Crystal & Space group & observed & Method & Heat of formation [eV per atom] \\
\hline
rutile-type IrO$_2$ & - & formation enthalpy = -58 kcal/mol (298 K) & PET-MAD (a learned potential that was trained on r2SCAN), at its own relaxed structure and not DFT's & -0.9 \\
hexagonal CaOSZn & P6$_3$mc & - & r2SCANh & -2.1 \\
spinel CdFe2O4 & Fd-3m & formation enthalpy = -1065 kJ/mol (298 K) & DFT-PBE & -1.1 \\
Mn3Ta2O8 & I41/a & - & DFT-PBE & -2.2 \\